Simulation summary

r2SCAN+rVV10 predicts that MoWIr2Rh6Ni6 in I-42m has a formation enthalpy of 0.00 eV per atom.
HSE06+D3(BJ) predicts that a sheet of NbMoS2Se2 in C2/m (1 layer) has a density of states N(E) averaged over approximately E_F ± 0.2 eV of 0.320 states/eV per atom.
DFT (LDA) predicts that Al at the Ni position (AlNi) (site 5 of 5) in Co₃Ni₅Cu₂ in P3m1 (doped with 6.67% aluminum) has a density of states N(E) averaged over approximately E_F ± 0.4 eV of 1.162 states/eV per atom, a spin polarisation of the electronic states near the Fermi level of -57.83 %, a total spin moment m_s of the cell of 21.6 μ_B and a largest atomic spin magnetic moment of 1.638 μ_B.
DFT (r2SCAN) predicts that the (010) face of Hf₄NbC₂N₃ in Cm (film thickness 6.8 Å) has a surface energy per unit area of 1.68 J m-2.
DFT (PBEsol) predicts that the (110) face of LuPo in Fm3̄m (film thickness 13.0 Å) has a work function of 3.51 eV.
DFT (PBEsol) gives the (001) face of Mo₃Zn₂N in P4₁32 (film thickness 5.0 Å) a theoretical band gap of 0.00 eV.
hybrid DFT (HSE06) gives WTi₂O₆ in P3̄1m (remark: doubtful: it includes the strain energy of another functional's geometry) a formation enthalpy of -2.62 eV per atom.
DFT (PBEsol) predicts that the (11-20) surface of GaAl3PSb3 in R3m (10.6 Å film) has a surface energy per unit area of 0.56 J m-2.
hybrid DFT (HSE06) predicts that CoPd₅ in Cmmm has a density of states N(E) averaged over approximately E_F ± 0.2 eV of 0.362 states/eV per atom, a spin polarisation of the electronic states near the Fermi level of -49.95 % and a largest atomic spin magnetic moment of 2.551 μ_B.
DFT (r2SCAN) predicts that La₄Pt₂Pd₂As₃P in Imm2 has a theoretical band gap of 0.00 eV.
DFT (LDA) predicts that the (10-10) surface of Y3Cu2In3 in P-62m (19.4 Å film) has a work function of 3.68 eV.
HSEsol gives the (100) face of RhPt₂Zn in I4/mmm (film thickness 7.7 Å) a theoretical band gap of 0.00 eV.
MACE-MPA-0 (machine-learned potential) predicts that W4Mo3 in C2/m has a lowest zone-centre optic mode frequency (negative when imaginary) of 143.8 cm^-1.
DFT (PBEsol) predicts that BiSb₃Se₆ in P2₁/m has a theoretical largest energy gap near the Fermi level of 0.262 eV and a theoretical ε(lowest unoccupied) − ε(highest occupied) of 0.262 eV.
DFT (PBEsol) gives MgYAgAu in I4/mmm an average volume per atom of 20.2 Å³ per atom.
hybrid DFT (HSE06) predicts that Si at the In position (SiIn) in InGaAlSb₃ in P2 (sublattice concentration 1/4) has a theoretical largest energy gap near the Fermi level of 0.467 eV and a theoretical ε(lowest unoccupied) − ε(highest occupied) of 0.000 eV.